Computed values

Hf2PdCu2 (space group P4/mbm) / r2SCAN+D3(BJ)-ATM / density of states within about 0.2 eV of the Fermi level 0.694 states/eV per atom